Calculated properties

cubic Y2O3 (space group Ia-3), Hf-Hf pair (Hf_Y–Hf_Y), charge -1, spin 1/2, on the Y site with 6 O at a mean 2.28 Å and the Y site with 6 O at a mean 2.28 Å, about C1 symmetry, nucleus: Y with 6 O at 2.27 to 2.39 Å, with the most spin
functional: DD-PBE0 on HSE06 geometries
remark: hardly checked against measurements for such a metal; the orbital term is left out, and may be large; the isotropic part lacks core polarization
isotropic hyperfine constant a of yttrium-89: -36.5 MHz
⁸⁹Y uniaxial hyperfine constant (A∥ − a_iso)/2: -3.86 MHz